{"compound": "MgFe₂", "space_group": "#194", "system": "(10-10) slab, 12.4 Å thick layer", "method": "r2SCAN+rVV10", "magnetic moment [μB per atom]": 1.72}
{"compound": "LaPt₄", "space_group": "#139", "method": "optB88-vdW", "remark": "doubtful: it includes the strain energy of another functional's geometry", "formation energy [eV per atom]": -0.56}
{"compound": "Gd₂Pd₆In", "space_group": "#164", "method": "LDA+U+SOC", "magnetic moment [μB per atom]": 1.58}
{"compound": "BaPb₄Te₅", "space_group": "#71", "method": "r2SCAN", "volume [Å³ per atom]": 36.8}
{"compound": "Co₂ZnAl₃", "space_group": "#123", "system": "(101) slab, 5.5 Å thick layer", "method": "HSE06", "magnetic moment [μB per atom]": 0.41}
{"compound": "NiCu", "space_group": "#62", "system": "(100) slab, 10.5 Å thick layer", "method": "HSE06", "remark": "doubtful: it includes the strain energy of another functional's geometry", "surface energy [J/m²]": 1.16}
{"compound": "ScBi₃O₆", "space_group": "#14", "system": "(010) slab, 12.3 Å thick layer", "method": "HSE06", "remark": "doubtful: the cell may not be fully relaxed", "ionization energy [eV]": 6.14}
{"compound": "potassium hexabromoiridate", "space_group": "#12", "system": "(001) slab, 5.9 Å thick layer", "method": "PBEsol+SOC", "calculated band gap [eV]": 0.00}